DFT results

| crystal | space group | case | theory | remark | ΔE_sub [eV] |
|---|---|---|---|---|---|
| Sn2Si3C2Ge3 | C2, no. 5 | Al on the Sn site (Al_Sn), 1-in-6 replacement | LDA | - | -0.4 |
| TiSnS2Se2 | Imm2 | In substituting for Ti, 1 in 6 | PBEsol | - | 2.7 |
| A15 V3Pd | Pm-3n | Ca substituting for V, 1 in 24 | PBEsol | - | 2.4 |
| FeGa | R-3m, no. 166 | Bi on the Ga site (Bi_Ga) (site 1 of 3), 1-in-13 replacement | SOGGA | doubtful: it includes the strain energy of another functional's geometry | 2.6 |
| diplatinum silicide (Pt2Si) | P31m, no. 157 | Mg on the Si site (Mg_Si) (site 1 of 2), 1-in-9 replacement | r2SCAN | - | 0.9 |
| Mo9Pt2Ag | P2/m | Nb substituting for Mo (site 2 of 4), 1 in 18 | HSE06 | - | -0.4 |
| Ag4Zn2Al | Cmmm | In substituting for Al, 1 in 4 | PET-OMAD-S (machine-learned potential) | - | 0.3 |
| LaAu10Ag2 | P-1, no. 2 | Cd on the Au site (Cd_Au) (site 5 of 6), 1-in-20 replacement | HSE06 | - | -0.4 |
| Eu2OI2 | Ibam | Cl substituting for O, 1 in 6 | PBEsol | doubtful | 2.6 |
| CaTl2O4 | Cmcm, no. 63 | In on the Tl site (In_Tl), 1-in-12 replacement | optB86b-vdW | doubtful: it includes the strain energy of another functional's geometry | -2.3 |
| Ta2Pt9Al | P4/mmm, no. 123 | Nb on the Ta site (Nb_Ta), 1-in-4 replacement | AM05 | doubtful: it includes the strain energy of another functional's geometry | 0.2 |
| PtNi5Sn2 | I4/mmm | In substituting for Sn, 1 in 8 | HSE06 | doubtful: it includes the strain energy of another functional's geometry | 0.5 |